{"compound": "Ba2Y2O5", "space_group": "C2/m", "system": "electrons", "method": "HSE06 + SOC", "Seebeck coefficient at 300 K (doping 1e+18 per cm³) [μV/K]": -508, "Seebeck coefficient at 300 K (doping 1e+19 per cm³) [μV/K]": -312, "Seebeck coefficient at 300 K (doping 1e+20 per cm³) [μV/K]": -134, "Seebeck coefficient at 300 K (doping 1e+21 per cm³) [μV/K]": -36}
{"compound": "Mg1 Nb2 O4", "space_group": "Pbcm", "system": "hole transport", "method": "r2SCAN + SOC", "Seebeck coefficient at 300 K (doping 1e+18 per cm³) [μV/K]": 453, "Seebeck coefficient at 300 K (doping 1e+19 per cm³) [μV/K]": 260, "Seebeck coefficient at 300 K (doping 1e+20 per cm³) [μV/K]": 99, "Seebeck coefficient at 300 K (doping 1e+21 per cm³) [μV/K]": 26}
{"compound": "RbSrPO4", "space_group": "Pnma", "system": "holes", "method": "HSE06 + SOC", "Seebeck coefficient at 300 K (doping 1e+18 per cm³) [μV/K]": 655, "Seebeck coefficient at 300 K (doping 1e+19 per cm³) [μV/K]": 457, "Seebeck coefficient at 300 K (doping 1e+20 per cm³) [μV/K]": 266, "Seebeck coefficient at 300 K (doping 1e+21 per cm³) [μV/K]": 124}
{"compound": "CsGaHP3O10", "space_group": "C2", "system": "holes", "method": "r2SCAN + SOC", "remark": "The holes are so heavy that they may hop rather than move in bands, which the calculation assumes", "Seebeck coefficient at 300 K (doping 1e+18 per cm³) [μV/K]": 778, "Seebeck coefficient at 300 K (doping 1e+19 per cm³) [μV/K]": 580, "Seebeck coefficient at 300 K (doping 1e+20 per cm³) [μV/K]": 382, "Seebeck coefficient at 300 K (doping 1e+21 per cm³) [μV/K]": 182}
{"compound": "I2 Mg1 O6", "space_group": "P21", "system": "conduction-band electrons", "method": "r2SCAN + SOC", "Seebeck coefficient at 300 K (doping 1e+18 per cm³) [μV/K]": -633, "Seebeck coefficient at 300 K (doping 1e+19 per cm³) [μV/K]": -435, "Seebeck coefficient at 300 K (doping 1e+20 per cm³) [μV/K]": -242, "Seebeck coefficient at 300 K (doping 1e+21 per cm³) [μV/K]": -78}
{"compound": "Ba2 Hf3 O8", "space_group": "C2/m", "system": "conduction-band electrons", "method": "r2SCAN + SOC", "Seebeck coefficient at 300 K (doping 1e+18 per cm³) [μV/K]": -524, "Seebeck coefficient at 300 K (doping 1e+19 per cm³) [μV/K]": -331, "Seebeck coefficient at 300 K (doping 1e+20 per cm³) [μV/K]": -174, "Seebeck coefficient at 300 K (doping 1e+21 per cm³) [μV/K]": -66}
{"compound": "tysonite LaF3", "space_group": "P-3c1", "system": "hole transport", "method": "r2SCAN + SOC", "Seebeck coefficient at 300 K (doping 1e+18 per cm³) [μV/K]": 633, "Seebeck coefficient at 300 K (doping 1e+19 per cm³) [μV/K]": 436, "Seebeck coefficient at 300 K (doping 1e+20 per cm³) [μV/K]": 247, "Seebeck coefficient at 300 K (doping 1e+21 per cm³) [μV/K]": 116}
{"compound": "As2 Ge1 Zn1", "space_group": "P-4m2", "system": "hole transport", "method": "r2SCAN + SOC", "remark": "The undoped crystal's own electrons and holes change the coefficient by 10 μV/K or more up to 10²⁰ per cm³ at 300 K, up to 10²⁰ at 600 K and up to 10²⁰ at 900 K, and the second set's often at heavier doping and lower temperature too. Those values, of which some even have their sign reversed, hang on the overlap, and on giving electrons and holes the same relaxation time. r2SCAN can close a real gap", "Seebeck coefficient at 300 K (doping 1e+18 per cm³) [μV/K]": 1, "Seebeck coefficient at 300 K (doping 1e+19 per cm³) [μV/K]": 6, "Seebeck coefficient at 300 K (doping 1e+20 per cm³) [μV/K]": 38, "Seebeck coefficient at 300 K (doping 1e+21 per cm³) [μV/K]": 36}
{"compound": "ordered PbZr0.5Ti0.5O3", "space_group": "Cm", "system": "conduction-band electrons", "method": "HSE06 + SOC", "Seebeck coefficient at 300 K (doping 1e+18 per cm³) [μV/K]": -492, "Seebeck coefficient at 300 K (doping 1e+19 per cm³) [μV/K]": -296, "Seebeck coefficient at 300 K (doping 1e+20 per cm³) [μV/K]": -123, "Seebeck coefficient at 300 K (doping 1e+21 per cm³) [μV/K]": -35}
{"compound": "anorpiment (As2S3)", "space_group": "P-1", "system": "conduction-band electrons", "method": "r2SCAN + SOC", "Seebeck coefficient at 300 K (doping 1e+18 per cm³) [μV/K]": -585, "Seebeck coefficient at 300 K (doping 1e+19 per cm³) [μV/K]": -388, "Seebeck coefficient at 300 K (doping 1e+20 per cm³) [μV/K]": -200, "Seebeck coefficient at 300 K (doping 1e+21 per cm³) [μV/K]": -41}
{"compound": "rhombohedral InSe", "system": "conduction-band electrons", "method": "HSE06 + SOC", "Seebeck coefficient at 300 K (doping 1e+18 per cm³) [μV/K]": -231, "Seebeck coefficient at 300 K (doping 1e+19 per cm³) [μV/K]": -81, "Seebeck coefficient at 300 K (doping 1e+20 per cm³) [μV/K]": -22}
{"compound": "Ag2 Cd1 Ge1 Se2 Te2", "space_group": "C2", "system": "hole transport", "method": "r2SCAN + SOC", "remark": "The undoped crystal's own electrons and holes change the coefficient by 10 μV/K or more up to 10¹⁹ per cm³ at 600 K and up to 10²⁰ at 900 K, and the second set's often at heavier doping and lower temperature too. Those values, of which some even have their sign reversed, hang on the gap, and on giving electrons and holes the same relaxation time. r2SCAN usually makes a gap too narrow. HSE06 gives these bands a gap of 0.67 eV", "Seebeck coefficient at 300 K (doping 1e+18 per cm³) [μV/K]": 441, "Seebeck coefficient at 300 K (doping 1e+19 per cm³) [μV/K]": 268, "Seebeck coefficient at 300 K (doping 1e+20 per cm³) [μV/K]": 134, "Seebeck coefficient at 300 K (doping 1e+21 per cm³) [μV/K]": 63}
{"compound": "Al1 B1 S4 Zn1", "space_group": "I-4", "system": "hole transport", "method": "HSE06 + SOC", "Seebeck coefficient at 300 K (doping 1e+18 per cm³) [μV/K]": 672, "Seebeck coefficient at 300 K (doping 1e+19 per cm³) [μV/K]": 474, "Seebeck coefficient at 300 K (doping 1e+20 per cm³) [μV/K]": 282, "Seebeck coefficient at 300 K (doping 1e+21 per cm³) [μV/K]": 126}
{"compound": "Al1 Mg1 O5 P1", "space_group": "P21/c", "system": "hole transport", "method": "HSE06 + SOC", "remark": "The holes are so heavy that they may hop rather than move in bands, which the calculation assumes", "Seebeck coefficient at 300 K (doping 1e+18 per cm³) [μV/K]": 717, "Seebeck coefficient at 300 K (doping 1e+19 per cm³) [μV/K]": 519, "Seebeck coefficient at 300 K (doping 1e+20 per cm³) [μV/K]": 323, "Seebeck coefficient at 300 K (doping 1e+21 per cm³) [μV/K]": 145}
{"compound": "Ag1 Ga1 Te2", "space_group": "I-42d", "system": "conduction-band electrons", "method": "r2SCAN + SOC", "remark": "The undoped crystal's own electrons and holes change the coefficient by 10 μV/K or more up to 10¹⁸ per cm³ at 900 K, and the second set's often at heavier doping and lower temperature too. Those values hang on the gap, and on giving electrons and holes the same relaxation time. r2SCAN usually makes a gap too narrow. HSE06 gives these bands a gap of 1.05 eV", "Seebeck coefficient at 300 K (doping 1e+18 per cm³) [μV/K]": -179, "Seebeck coefficient at 300 K (doping 1e+19 per cm³) [μV/K]": -59, "Seebeck coefficient at 300 K (doping 1e+20 per cm³) [μV/K]": -31}
{"compound": "In2 O3", "space_group": "Pnma", "system": "hole transport", "method": "HSE06 + SOC", "Seebeck coefficient at 300 K (doping 1e+18 per cm³) [μV/K]": 660, "Seebeck coefficient at 300 K (doping 1e+19 per cm³) [μV/K]": 463, "Seebeck coefficient at 300 K (doping 1e+20 per cm³) [μV/K]": 273, "Seebeck coefficient at 300 K (doping 1e+21 per cm³) [μV/K]": 122}
{"compound": "LaAl3(BO3)4", "space_group": "R32", "system": "electrons", "method": "HSE06 + SOC", "Seebeck coefficient at 300 K (doping 1e+18 per cm³) [μV/K]": -625, "Seebeck coefficient at 300 K (doping 1e+19 per cm³) [μV/K]": -428, "Seebeck coefficient at 300 K (doping 1e+20 per cm³) [μV/K]": -235, "Seebeck coefficient at 300 K (doping 1e+21 per cm³) [μV/K]": -83}
{"compound": "NbAs", "space_group": "I41md", "system": "electrons", "method": "r2SCAN + SOC", "remark": "The undoped crystal's own electrons and holes change the coefficient by 10 μV/K or more up to 10²⁰ per cm³ at 300 K, up to 10²¹ at 600 K and up to 10²¹ at 900 K, and the second set's often at heavier doping and lower temperature too. Those values hang on the overlap, and on giving electrons and holes the same relaxation time. r2SCAN can close a real gap. HSE06 gives these bands no gap", "Seebeck coefficient at 300 K (doping 1e+18 per cm³) [μV/K]": -16, "Seebeck coefficient at 300 K (doping 1e+19 per cm³) [μV/K]": -26, "Seebeck coefficient at 300 K (doping 1e+20 per cm³) [μV/K]": -86, "Seebeck coefficient at 300 K (doping 1e+21 per cm³) [μV/K]": -52}
{"compound": "ordered In0.25Ga0.75N", "space_group": "P3m1", "system": "conduction-band electrons", "method": "r2SCAN + SOC", "Seebeck coefficient at 300 K (doping 1e+18 per cm³) [μV/K]": -246, "Seebeck coefficient at 300 K (doping 1e+19 per cm³) [μV/K]": -90, "Seebeck coefficient at 300 K (doping 1e+20 per cm³) [μV/K]": -25}
{"compound": "Ag3 Bi1 Cd2 O6", "space_group": "C2/m", "system": "conduction-band electrons", "method": "r2SCAN + SOC", "remark": "The undoped crystal's own electrons and holes change the coefficient by 10 μV/K or more up to 10¹⁹ per cm³ at 300 K, up to 10²⁰ at 600 K and up to 10²⁰ at 900 K, and the second set's often at heavier doping and lower temperature too. Those values, of which some even have their sign reversed, hang on the overlap, and on giving electrons and holes the same relaxation time. r2SCAN can close a real gap. HSE06 gives these bands a gap of 0.76 eV", "Seebeck coefficient at 300 K (doping 1e+18 per cm³) [μV/K]": 7, "Seebeck coefficient at 300 K (doping 1e+19 per cm³) [μV/K]": -2, "Seebeck coefficient at 300 K (doping 1e+20 per cm³) [μV/K]": -45}
{"compound": "Al2 O4 Sr1", "space_group": "Ama2", "system": "hole transport", "method": "HSE06 + SOC", "Seebeck coefficient at 300 K (doping 1e+18 per cm³) [μV/K]": 692, "Seebeck coefficient at 300 K (doping 1e+19 per cm³) [μV/K]": 494, "Seebeck coefficient at 300 K (doping 1e+20 per cm³) [μV/K]": 302, "Seebeck coefficient at 300 K (doping 1e+21 per cm³) [μV/K]": 136}
{"compound": "Sr6TeSe3S2", "space_group": "C2/m", "system": "holes", "method": "r2SCAN + SOC", "Seebeck coefficient at 300 K (doping 1e+18 per cm³) [μV/K]": 444, "Seebeck coefficient at 300 K (doping 1e+19 per cm³) [μV/K]": 253, "Seebeck coefficient at 300 K (doping 1e+20 per cm³) [μV/K]": 103, "Seebeck coefficient at 300 K (doping 1e+21 per cm³) [μV/K]": 27}
{"compound": "In2 S1 Te2", "space_group": "C2/m", "system": "hole transport", "method": "HSE06 + SOC", "Seebeck coefficient at 300 K (doping 1e+18 per cm³) [μV/K]": 472, "Seebeck coefficient at 300 K (doping 1e+19 per cm³) [μV/K]": 279, "Seebeck coefficient at 300 K (doping 1e+20 per cm³) [μV/K]": 116, "Seebeck coefficient at 300 K (doping 1e+21 per cm³) [μV/K]": 36}
{"compound": "Bi2 Ca2 Mg1", "space_group": "Cmc21", "system": "hole transport", "method": "r2SCAN + SOC", "remark": "The undoped crystal's own electrons and holes change the coefficient by 10 μV/K or more up to 10¹⁸ per cm³ at 300 K, up to 10¹⁹ at 600 K and up to 10¹⁹ at 900 K, and the second set's often at heavier doping and lower temperature too. Those values, of which some even have their sign reversed, hang on the gap, and on giving electrons and holes the same relaxation time. r2SCAN usually makes a gap too narrow. HSE06 gives these bands a gap of 0.20 eV", "Seebeck coefficient at 300 K (doping 1e+18 per cm³) [μV/K]": 252, "Seebeck coefficient at 300 K (doping 1e+19 per cm³) [μV/K]": 116, "Seebeck coefficient at 300 K (doping 1e+20 per cm³) [μV/K]": 49}
{"compound": "Br1 Na1 O3", "space_group": "P213", "system": "hole transport", "method": "HSE06 + SOC", "remark": "The holes are so heavy that they may hop rather than move in bands, which the calculation assumes", "Seebeck coefficient at 300 K (doping 1e+18 per cm³) [μV/K]": 808, "Seebeck coefficient at 300 K (doping 1e+19 per cm³) [μV/K]": 609, "Seebeck coefficient at 300 K (doping 1e+20 per cm³) [μV/K]": 410, "Seebeck coefficient at 300 K (doping 1e+21 per cm³) [μV/K]": 209}
{"compound": "SrCl2·6H2O", "space_group": "P321", "system": "hole transport", "method": "r2SCAN + SOC", "Seebeck coefficient at 300 K (doping 1e+18 per cm³) [μV/K]": 693, "Seebeck coefficient at 300 K (doping 1e+19 per cm³) [μV/K]": 495, "Seebeck coefficient at 300 K (doping 1e+20 per cm³) [μV/K]": 299, "Seebeck coefficient at 300 K (doping 1e+21 per cm³) [μV/K]": 119}
{"compound": "Cd3(BO3)2", "space_group": "Pnnm", "system": "holes", "method": "r2SCAN + SOC", "Seebeck coefficient at 300 K (doping 1e+18 per cm³) [μV/K]": 566, "Seebeck coefficient at 300 K (doping 1e+19 per cm³) [μV/K]": 369, "Seebeck coefficient at 300 K (doping 1e+20 per cm³) [μV/K]": 183, "Seebeck coefficient at 300 K (doping 1e+21 per cm³) [μV/K]": 58}
{"compound": "Nb1 Te4", "space_group": "P4/mcc", "system": "hole transport", "method": "r2SCAN + SOC", "remark": "The undoped crystal's own electrons and holes change the coefficient by 10 μV/K or more up to 10²¹ per cm³ at 300 K, up to 10²¹ at 600 K and up to 10²¹ at 900 K, and the second set's often at heavier doping and lower temperature too. Those values, of which some even have their sign reversed, hang on the overlap, and on giving electrons and holes the same relaxation time. r2SCAN can close a real gap. HSE06 gives these bands no gap", "Seebeck coefficient at 300 K (doping 1e+18 per cm³) [μV/K]": -9, "Seebeck coefficient at 300 K (doping 1e+19 per cm³) [μV/K]": -9, "Seebeck coefficient at 300 K (doping 1e+20 per cm³) [μV/K]": -9, "Seebeck coefficient at 300 K (doping 1e+21 per cm³) [μV/K]": -13}
{"compound": "Zn2SeS", "space_group": "P-4m2", "system": "holes", "method": "HSE06 + SOC", "Seebeck coefficient at 300 K (doping 1e+18 per cm³) [μV/K]": 475, "Seebeck coefficient at 300 K (doping 1e+19 per cm³) [μV/K]": 289, "Seebeck coefficient at 300 K (doping 1e+20 per cm³) [μV/K]": 143, "Seebeck coefficient at 300 K (doping 1e+21 per cm³) [μV/K]": 52}
{"compound": "brannerite-type CdV2O6", "system": "hole transport", "method": "HSE06 + SOC", "Seebeck coefficient at 300 K (doping 1e+18 per cm³) [μV/K]": 603, "Seebeck coefficient at 300 K (doping 1e+19 per cm³) [μV/K]": 405, "Seebeck coefficient at 300 K (doping 1e+20 per cm³) [μV/K]": 216, "Seebeck coefficient at 300 K (doping 1e+21 per cm³) [μV/K]": 85}
{"compound": "Ru2Si3", "space_group": "Pbcn", "system": "holes", "method": "r2SCAN + SOC", "remark": "The undoped crystal's own electrons and holes change the coefficient by 10 μV/K or more up to 10¹⁸ per cm³ at 900 K, and the second set's often at heavier doping and lower temperature too. Those values hang on the gap, and on giving electrons and holes the same relaxation time. HSE06 gives these bands a gap of 1.08 eV", "Seebeck coefficient at 300 K (doping 1e+18 per cm³) [μV/K]": 354, "Seebeck coefficient at 300 K (doping 1e+19 per cm³) [μV/K]": 169, "Seebeck coefficient at 300 K (doping 1e+20 per cm³) [μV/K]": 49, "Seebeck coefficient at 300 K (doping 1e+21 per cm³) [μV/K]": 20}
{"compound": "Ca4 Ge1 P4", "space_group": "P42/nmc", "system": "hole transport", "method": "HSE06 + SOC", "Seebeck coefficient at 300 K (doping 1e+18 per cm³) [μV/K]": 551, "Seebeck coefficient at 300 K (doping 1e+19 per cm³) [μV/K]": 356, "Seebeck coefficient at 300 K (doping 1e+20 per cm³) [μV/K]": 176, "Seebeck coefficient at 300 K (doping 1e+21 per cm³) [μV/K]": 57}